Simulation summary

An O atom (neighbours Ga at 1.86 Å (which has 4 O), Zn at 1.99 Å (4 O), In at 2.13 Å (5 O); 1.7 Å from the defect) at an O vacancy (charge +2; the missing O was bonded to 1 In, 1 Ga and 1 Zn; nearest metals Zn at 2.0 Å, In at 2.3 Å, Ga at 2.9 Å, Zn at 3.2 Å and Ga at 3.3 Å) in a-InGaZnO4 (low density, 4.75 g/cc) was studied in HSE06 on r²SCAN geometries (remark: such values missed their lab check; a learned potential made the glass), where its quadrupole coupling C_Q of ¹⁷O equals 5.85 MHz and its field-gradient asymmetry η equals 0.51.